Crystal  Symmetry  Theory  Remark  Magnetic moment per atom [μB/atom]
cesium silver vanadium oxide CsAg₂VO₄  I4̄2d  r²SCAN+rVV10  -  0.0
ordered Cd₀.₅Zn₀.₅O  Pmc2₁  HSE  -  0.0
LiIn₂SbN₄  Pmn2₁  r²SCAN+rVV10  -  0.0
Tm₂YSiO₅N  Cc  r²SCAN  4f moments left out  0.0
Hf-Pt compound HfPt₇  Fm3̄m  r²SCAN  -  0.0
TiTaO3N  P21/c  HSE  -  0.0
Tc-Ir compound TcIr₃  Pm3̄m  r²SCAN  -  0.0
lutetium yttrium silver oxide Lu₆Y₅AgO₁₈  P1̄  r²SCAN  -  0.0
yttrium tantalum nitride Y₃TaN₄  Cmmm  r²SCAN  -  0.0
strontium tin oxide Sr₃SnO  P6₃/mmc  r²SCAN+rVV10  -  0.0
RbLiBa2Th4CO3F12  C2/m  r²SCAN+rVV10  -  0.0
zinc tin phosphide ZnSnP₂  R3m  r²SCAN+rVV10  -  0.0